{"compound": "cubic BN", "system": "Br_N", "method": "DD-RSH-CAM", "remark": "a charge may not be stable", "q_min (lowest stable charge state) [e]": -2}
{"compound": "ZnTe", "system": "Rh_Zn", "method": "HSE06", "q_min (lowest stable charge state) [e]": -1}
{"compound": "luzonite AlGa3As4", "space_group": "P-43m", "system": "Fe_i, an ordered alloy", "method": "r2SCAN with HSE06 band edges", "remark": "a lower state may be missing; a further charge may be stable", "q_min (lowest stable charge state) [e]": 0.00}
{"compound": "Al8SbAs7", "space_group": "F-43m", "system": "H_As, an ordered alloy, on the 24g site with 4 Al neighbours at a mean 2.47 Å", "method": "HSE06", "remark": "a charge may not be stable", "q_min (lowest stable charge state) [e]": -2}
{"compound": "β-Ga2O3", "system": "C_i", "method": "DD-RSH-CAM", "remark": "a lower state may be missing; this method missed its lab check", "q_min (lowest stable charge state) [e]": -2}
{"compound": "GaAl3P4", "space_group": "P-43m", "system": "Cr on Ga's site, an ordered alloy", "method": "r2SCAN with HSE06 band edges", "remark": "a charge may not be stable; this method missed its lab check", "q_min (lowest stable charge state) [e]": -2}
{"compound": "ZrHfO4", "space_group": "P21", "system": "Ce_Zr, an ordered alloy", "method": "HSE06", "remark": "a charge may not be stable; the carriers may be the host's own; a further charge may be stable; not checked against measurements", "q_min (lowest stable charge state) [e]": -2}
{"compound": "galena (PbS)", "system": "Cr_i", "method": "r2SCAN+rVV10 with HSE06 band edges", "remark": "a lower state may be missing; a further charge may be stable; this method missed its lab check", "q_min (lowest stable charge state) [e]": 0.00}
{"compound": "hexagonal La2O3", "space_group": "P-3m1", "system": "Ga on La's site", "method": "r2SCAN with HSE06 band edges", "remark": "a further charge may be stable", "q_min (lowest stable charge state) [e]": -2}
{"compound": "alpha-quartz GeO2", "space_group": "P3121", "system": "Ce on Ge's site", "method": "HSE06", "remark": "not checked against measurements", "q_min (lowest stable charge state) [e]": -1}
{"compound": "AlGaSb2", "space_group": "P-4m2", "system": "As_Ga, an ordered alloy", "method": "DD-RSH-CAM", "q_min (lowest stable charge state) [e]": 0.00}
{"compound": "AlGa7As8", "space_group": "F-43m", "system": "Si_i, an ordered alloy", "method": "DD-RSH-CAM", "remark": "a further charge may be stable; a lower state may be missing; this method missed its lab check", "q_min (lowest stable charge state) [e]": 0.00}
{"compound": "AlGa3P4", "space_group": "P-43m", "system": "Ag_Al, an ordered alloy", "method": "r2SCAN with HSE06 band edges", "q_min (lowest stable charge state) [e]": -2}
{"compound": "InSb", "system": "Bi_In", "method": "HSE06", "remark": "a further charge may be stable; this method missed its lab check", "q_min (lowest stable charge state) [e]": 0.00}
{"compound": "InAlP2", "space_group": "P-4m2", "system": "Rh on In's site", "method": "DD-RSH-CAM", "q_min (lowest stable charge state) [e]": -2}
{"compound": "rhombohedral AlLaO3", "system": "W_La", "method": "HSE06", "remark": "a charge may not be stable", "q_min (lowest stable charge state) [e]": -2}
{"compound": "Ge4Se3S", "space_group": "P-1", "system": "Ru_Ge, an ordered alloy, on the 2i site with 1 S + 2 Se neighbours at a mean 2.53 Å", "method": "HSE06", "remark": "a charge may not be stable", "q_min (lowest stable charge state) [e]": -2}
{"compound": "diamond-cubic Ge", "space_group": "Fd-3m", "system": "Li on Ge's site", "method": "r2SCAN with HSE06 band edges", "remark": "a further charge may be stable; a charge may not be stable; this method missed its lab check", "q_min (lowest stable charge state) [e]": -3}
{"compound": "Si2CN4", "space_group": "Aea2", "system": "Pt on Si's site", "method": "HSE06", "remark": "the carriers may be the host's own; a charge may not be stable", "q_min (lowest stable charge state) [e]": -4}
{"compound": "zinc-blende ZnS", "system": "Ru_i", "method": "r2SCAN with HSE06 band edges", "remark": "a lower state may be missing; a charge may not be stable", "q_min (lowest stable charge state) [e]": -2}